First-principles data

DFT-r2SCAN run on MgBaSi (P4/nmm) finished: density = 3.71 g/cm³, energy above competing phases = -98 meV/atom, cohesive energy = 3.28 eV/atom, states at Fermi level = 0.08 per eV per atom [expt.: density 3.76 g/cm³ (anti-PbFCl type, from cell volume, X-ray)]
DFT-r2SCAN run on TaPd15Se32 (P1) finished: density = 7.05 g/cm³, energy above competing phases = 37 meV/atom, cohesive energy = 3.47 eV/atom, states at Fermi level = 0.40 per eV per atom
DFT-r2SCAN run on AlRbF4 (Pmmn) finished: density = 3.83 g/cm³, energy above competing phases = -20 meV/atom, cohesive energy = 4.96 eV/atom
DFT-r2SCAN run on Ta4Mg3O12F2 (R-3m) finished: density = 6.37 g/cm³, energy above competing phases = 191 meV/atom, cohesive energy = 6.52 eV/atom
r2SCAN+rVV10 run on Sn2Ba6O (P2_1/c) finished: density = 5.11 g/cm³, energy above competing phases = 75 meV/atom, cohesive energy = 3.69 eV/atom, states at Fermi level = 0.25 per eV per atom
DFT-r2SCAN run on BiInTi6 (Pm-3) finished: density = 6.77 g/cm³, energy above competing phases = -3 meV/atom, cohesive energy = 4.28 eV/atom, states at Fermi level = 0.68 per eV per atom
r2SCAN+D4 run on ordered Ta0.5Nb0.5S2 (Pmmn) finished: density = 5.62 g/cm³, energy above competing phases = -6 meV/atom
optB86b-vdW run on ordered Sb2Te1.5Se1.5 (R3m) finished: density = 6.15 g/cm³, energy above competing phases = 1 meV/atom
DFT-r2SCAN run on anti-K2NiF4-type Ca4As2O finished: density = 3.43 g/cm³, energy above competing phases = -51 meV/atom, cohesive energy = 4.37 eV/atom
r2SCAN+U+rVV10 run on Cu5V2O10 (P-1) finished: density = 4.80 g/cm³, energy above competing phases = 32 meV/atom [expt.: Cu5V2O10 (stoiberite, P21/c): density 5 g/cm³ (synthetic, specific gravity)]
r2SCAN+rVV10 run on V4Mn3GdO12 (Im-3) finished: density = 5.88 g/cm³, energy above competing phases = 2 meV/atom, cohesive energy = 6.11 eV/atom
DFT-r2SCAN run on SnPt6Hf (P4/mmm) finished: density = 18.79 g/cm³, energy above competing phases = -1 meV/atom, cohesive energy = 6.25 eV/atom, states at Fermi level = 0.23 per eV per atom